Calculated properties

compound & method & d$_{min}$(adatom–Zn) at the lowest-energy adsorption site [Å] & h$_{ad}$ at the global-minimum site (zero at the clean surface's outermost atom) [Å] & Bader charge in the most favourable adsorption site [e] & absolute Hirshfeld spin moment of the adatom at its most stable site [Bohr magnetons] \\
\hline
Al adatom on Zn(0001) & r2SCAN+rVV10 & 2.63 & 2.07 & 0.42 & 0.00 \\